DFT results

reaction NiCp(NO)* + H* → Ni(NO)* + CpH* on Ni(111)
functional: RPBE//rev-vdW-DF2
remark: this method puts whole depositions too far uphill; a ligand is bound by another atom than usual
reaction energy relative to isolated adsorbed species, without coadsorbate interactions: 0.97 eV

RuO4(ads) → RuO3(ads) + O(ads) over I-precovered (4.1 per nm²) Ru/Si-terminated RuSi(110) of the CsCl type, 0.97 nm² cell
functional: r2SCAN+rVV10//rev-vdW-DF2
remark: the same calculation in rev-vdW-DF2 missed its lab check on clean surfaces' barriers; the surface itself rearranges; the layer rearranges into a higher form than its reference, and a lower one may exist; an earlier saddle may be higher
activation energy (Ea) relative to the adsorbed reactant state: 0.26 eV
Ea,app (from the gas-phase reactant): -4.16 eV
difference in gas-referenced transition-state energy between the covered and clean surfaces (covered − clean): 0.38 eV

hydroxylated α-Al2O3(0001) surface with 15.3 bridging OH groups per nm², band of the bend of OH bonded to two Al (2 modes per cell) at the reacting site before the step O-H* + O-Hf(OH)3* → (O)2Hf(OH)2* + H2O (earlier: HfCl4 binds at O-H and loses Cl as HCl, then H2O replaces the grafted group's Cl with OH, releasing HCl (three times)), 1.4 nm² cell
functional: rev-vdW-DF2
remark: not checked against measurements
infrared intensity per cell for polarization perpendicular to the surface: 24 km/mol

beryllium telluride (space group F-43m, cubic), in tension along [110], other stresses relaxed
functional: DFT (r2SCAN)
ε_trans along [001] at ε_axial = +30%: -12.5 %
ε_trans along [001] at ε_axial = +32.5%: -13.5 %